{"compound": "Mo2NiB2", "space_group": "Immm", "method": "r²SCAN", "K_0 [GPa]": 316}
{"compound": "KNa2FeO3", "space_group": "Pnma, No. 62", "method": "r²SCAN", "modulus of rigidity (G) [GPa]": 32, "tensile modulus [GPa]": 83}
{"compound": "barium indium niobate (Ba2InNbO6)", "space_group": "Fm-3m, No. 225", "method": "r²SCAN", "crystallographic density D_x [g cm⁻³]": 6.70, "formation energy with respect to competing phases [meV atom⁻¹]": -61, "cohesive energy [eV/atom]": 5.90}
{"compound": "Si3As4", "space_group": "P-43m", "method": "r2SCAN+rVV10", "modulus of rigidity (G) [GPa]": 47, "tensile modulus [GPa]": 115}